Computed values

Task: estimate the r²SCAN result for Mg4Ga15Al [P4/mmm].
Answer: density of states at the Fermi energy 0.36 per eV per atom